formula; symmetry; case; theory; surface energy γ [J/m2]
Mo2O3; Pbcn; (100) surface; r2SCAN+U; 1.47